When monoclinic Na2CoSnO4 in No. 12 ((001) in-plane biaxial strain of +1%) is calculated with r²SCAN, the volume is 11.5 Å3/atom. We ran PET-OMat-S (machine-learned potential) on tetragonal PtCoGeSi in No. 99 and found that its volume is 13.9 Å3/atom.